First-principles data

Calculations on TaNbPd2 in #99 (using the TaVPd2 cell parameters) with PBEsol yield a calculated band gap of 0.00 eV.